r²SCAN+rVV10 predicts that Nd1 Rb3 Te6 Tm2 in C2/m has a mh* (∥ a) of 0.38 m0, a hole effective mass along the b axis of 0.38 m0 and a hole effective mass perpendicular to the ab plane of 2.6 m0.

HSE06 predicts that Cl5 Cs1 Pb1 Tl2 in Immm has a calculated band gap Eg of 3.5 eV.